First-principles data

## bare α-quartz SiO2(0001), closed by siloxane bridges, etch step (*O)4Si + HF(g) + NH3(g) → (*O)3SiF + *OH + NH3(g) (HF breaking the Si-O back bond, with NH3 as the proton's relay), 1.44 nm² cell
HSE06-D3(BJ)//r²SCAN+rVV10 results
remark: r2SCAN+rVV10 missed its lab check on barriers; the products lie above the transition state; the saddle covers only part of the step
ΔE‡ relative to the adsorbed reactants: 0.20 eV
ΔE‡ measured from the separated reactants: -0.71 eV

## bare Si₀.₅Ge₀.₅(100) slab whose surface dimers are buckled with p(2×2) periodicity, reaction AsH3 → AsH2* + H*, in-plane cell area 1.22 nm²
HSE06-D3(BJ)//r²SCAN+rVV10 results
remark: r2SCAN+rVV10 missed its lab check on barriers; a lower path may exist; one random arrangement of the alloy
transition-state energy relative to the adsorbed state: 0.39 eV
transition-state energy referenced to the reactants at infinite separation: -0.77 eV

## Si(001)-(2×1) with no spectator adsorbates around the reaction site, reaction GaCH3* → Ga* + CH3* (decomposition of an adsorbed fragment; the group's CH3 moves to a surface Si atom that is two bonds from its site) bridging the two atoms of one dimer (Si and Si), in-plane supercell area 2.36 nm²
r²SCAN+rVV10 results
remark: this method missed its lab check on barriers; the surface rearranged as it relaxed
forward barrier from the beginning of the reaction path: 0.94 eV
reverse reaction barrier: 1.98 eV

## β-Si₃N₄(0001) surface with 6.0 NH₂/nm² and 6.0 NH/nm², reaction N-H* + Si(OEt)4 → N-Si(OEt)3* + EtOH (first ligand exchange), in-plane supercell area 1.50 nm²
RPBE//r²SCAN+rVV10 results
remark: r2SCAN+rVV10 missed its lab check on barriers; a higher saddle may lie on the way
forward reaction barrier from the adsorbed state: 1.87 eV
apparent barrier referenced to separated reactants: 2.16 eV
reverse activation barrier measured from the adsorbed final state: 0.95 eV
overall barrier height, largest energy difference between any state and a later, higher one, counting desorption: 2.16 eV